O diffusion along the Σ13 (31-40)[0001] symmetric tilt grain boundary in hcp Ru
functional: RPBE
remark: the same calculation in r2SCAN missed its lab check
energy of the substitutional O above the most stable state of O there: 0.55 eV
energy of the interstitial O above the most stable state of O there: 0.00 eV

oxygen diffusing through bulk copper
functional: PBEsol
remark: the same calculation in r2SCAN missed its lab check
energy of the substitutional O above the most stable state of O there: 0.25 eV
energy of the interstitial O above the most stable state of O there: 0.00 eV

intergranular diffusion of O along the Σ5 (310)[001] symmetrical tilt boundary in fcc Rh
functional: RPBE
remark: the same calculation in r2SCAN missed its lab check
energy of the substitutional O above the most stable state of O there: 0.31 eV
energy of the interstitial O above the most stable state of O there: 0.00 eV